H-precovered AlN(0001), neutral B atom on Al's site, θ_H = 0.75 ML, cell area 1.00 nm² by r2SCAN+rVV10 (remark: this method missed its lab check) -> E_seg (atomic layer 5 → covered site in layer 1, negative = favorable) -0.99 eV, segregation energy from the fifth atomic layer to a threefold top-layer site (negative if favourable) -1.28 eV, fifth-to-third atomic layer segregation energy ΔE_seg (negative when energetically favored) -0.20 eV